DFT results

Q: What does r²SCAN give for rhombohedral Y4MgAgZn2 [No. 166]?
A: The ⟨ε2^inter⟩ (800–2500 nm) is 24.

Task: estimate the r2SCAN shifted to the HSE06 gap result for orthorhombic La3O2F5 [No. 62].
Answer: direct optical absorption onset E_onset at 1 μm⁻¹ 7.05 eV, calculated offset of the absorption onset above the band gap 0.03 eV, direct optical absorption onset E_onset at 10 μm⁻¹ 7.27 eV, coefficient of direct absorption for 589 nm light 0.00 per μm and maximum theoretical PV efficiency for a 0.5-micrometer-thick absorber (direct absorption only) 0.0 %

Q: What does r²SCAN give for cubic ScNbFe2 [No. 225]?
A: The density of states at the Fermi energy is 0.62 per eV per atom.

Task: estimate the r²SCAN result for orthorhombic W2MoNiB3 [No. 63].
Answer: principal EFG component Vzz at the Ni site 2.29 ×10²¹ V/m², (Vxx − Vyy)/Vzz at the Ni site 0.94, Ni quadrupolar coupling magnitude 8.97 MHz and highest zero-field quadrupole resonance frequency of the Ni nuclei 5.11 MHz

Q: What does r²SCAN give for tetragonal Y2MnO2Se2 [No. 115]?
A: The effective mass of conduction electrons within the a–b plane is 1.8 m0 and the electron effective mass along c is 44 m0.

Task: estimate the HSE result for rhombohedral ordered Cs1.5K0.5O3 [No. 167].
Answer: calculated spin-resolved band gap (one channel) 5.13 eV

Task: estimate the r²SCAN result for hexagonal Pd2SnTe [No. 187].
Answer: rigidity modulus 32.3 GPa, Young's modulus E 88.0 GPa, ν 0.36, ρ 9.11 g/cm^3, bulk modulus B 107 GPa and universal anisotropy index A^U 0.62

Task: estimate the r²SCAN result for trigonal LaY2Rh3 [No. 164].
Answer: Drude plasma frequency 3.73 eV, rms band velocity at the Fermi level 4.32 ×10⁵ m/s, product of electrical resistivity ρ and carrier mean free path λ 17.6 ×10⁻¹⁶ Ω m², lowest Drude plasma frequency 3.72 eV, maximum plasma frequency 3.76 eV and resistivity–mean free path product along the best axis 17.3 ×10⁻¹⁶ Ω m²

Q: What does r²SCAN give for orthorhombic Mg6Pd5In [No. 71]?
A: The palladium 4d density of states at the Fermi energy per eV per palladium atom is 0.17, the indium 5s density of states at the Fermi energy per eV per indium atom is 0.10 and the indium 5p density of states at the Fermi energy per eV per indium atom is 0.65.

Q: What does r2SCAN+rVV10 give for tetragonal Ba2CaTe2 [No. 127]?
A: The reflectance dip wavelength is 520 nm and the dip reflectivity R_dip is 15 %.

Q: What does r2SCAN+rVV10 give for Ba2PbAsP [P21/m]?
A: The energy above the ground-state hull is 59 meV atom⁻¹, the cohesive energy per atom is 3.82 eV atom⁻¹, the ρ is 5.36 g/cm^3 and the E_form (SOC) is -0.972 eV atom⁻¹.

Q: What does r²SCAN give for rhombohedral CrMnGaC [No. 160]?
A: The imaginary part of the interband dielectric function at 0.5 eV is 44, the imaginary part of the interband dielectric function at 0.75 eV is 43, the imaginary part of the interband dielectric function at 1 eV is 34, the imaginary part of the interband dielectric function at 1.25 eV is 26, the imaginary part of the interband dielectric function at 1.5 eV is 20 and the imaginary part of the interband dielectric function at 2 eV is 33.

Task: estimate the r2SCAN+rVV10 shifted to the HSE06 gap result for tetragonal AlAsS4 [No. 112].
Answer: ordinary index no at 589 nm (E ⊥ c) 2.36 and c-axis refractive index at 589 nm 2.31

Task: estimate the r²SCAN result for Sr2Ni3AgAs4 [P-4m2].
Answer: E_f -0.65 eV atom⁻¹

Task: estimate the r2SCAN+rVV10 result for orthorhombic Rb2Th2Se5 [No. 64].
Answer: volume 30.6 A^3/atom

Q: What does r2SCAN+U give for Mg14MnCrO16 [Pmmm]?
A: The linear pressure coefficient of Eg is 19.1 meV/GPa, the calculated V(dE_g/dV) is -3.16 eV, the logarithmic volume derivative of the magnetic moment is 0.08 and the bulk modulus B is 165 GPa.

Q: What does r²SCAN give for orthorhombic CaYAg2Ga4 [No. 38]?
A: The K0 is 75 GPa.

Q: What does r²SCAN give for hexagonal Mo2MnFe3 [No. 194]?
A: The nearest-neighbour spacing d(Fe–Fe) is 2.32 angstrom, the shortest Mn–Fe distance is 2.44 angstrom and the shortest Mo–Mn distance is 2.79 angstrom.

When FePS (arsenopyrite type, P21/c) is measured, the density is 4.84 g/cm³ (298 K, X-ray density).
Task: estimate the r²SCAN result for FePS [Pmn21].
Answer: rigidity modulus 131 GPa, Young's modulus E 304 GPa, ν 0.16, ρ 4.90 g/cm^3, bulk modulus B 146 GPa and universal anisotropy index A^U 0.63

Task: estimate the r2SCAN+rVV10 result for triclinic CsAg2ZrCl8 [No. 2].
Answer: mean Cs Bader volume 36.4 Å³, mean Ag Bader volume 21.0 Å³, mean Zr Bader volume 11.7 Å³ and mean Cl Bader volume 29.2 Å³

Task: estimate the r2SCAN+U+rVV10 result for hexagonal FrCoCl3 [No. 194].
Answer: K0 22 GPa

Task: estimate the r2SCAN+rVV10 result for rhombohedral HgSbI3 [No. 148].
Answer: principal EFG component Vzz at the Sb site 1.16 ×10²¹ V/m², (Vxx − Vyy)/Vzz at the Sb site 0.00, Sb quadrupolar coupling magnitude 15.3 MHz, highest zero-field quadrupole resonance frequency of the Sb nuclei 4.58 MHz, principal EFG component Vzz at the I site -45.1 ×10²¹ V/m² and (Vxx − Vyy)/Vzz at the I site 0.31

Q: What does HSE give for A-site-ordered perovskite LuCu3Fe4O12?
A: The calculated bandgap energy is 2.04 eV.

Q: What does r²SCAN give for orthorhombic DyNiAl2 [No. 63]?
A: The ρλ along the worst axis is 25.9 ×10⁻¹⁶ Ω m².